First-principles data

Formula; Symmetry; Functional; Mixing enthalpy with respect to Imm2 Zr2As2TeSe and Imm2 Zr2P2TeSe [meV per atom]
Zr2AsPTeSe; Cm; rev-vdW-DF2; -0.433